DFT results

| compound | symmetry | method | polycrystalline P-wave velocity [km s⁻¹] | aggregate shear-wave velocity V_S [km s⁻¹] | Debye temperature from elastic constants [K] |
|---|---|---|---|---|---|
| CaLaRu₄P₄ (calcium lanthanum ruthenium phosphide) | Cmmm, #65 | HSE12s | 5.048 | 3.139 | 403.2 |
| Ti-Nb-Al compound TiNb₂Al₉ | P-3m1, #164 | r2SCAN meta-GGA | 7.403 | 4.286 | 567.1 |
| Lu₃ScS₃O₄ | Amm2, #38 | DFT (PBEsol) | 5.044 | 2.768 | 372.0 |
| SrLuCo₄Ge₄ (strontium lutetium cobalt germanide) | Cmmm, #65 | HSEsol | 5.419 | 3.230 | 427.5 |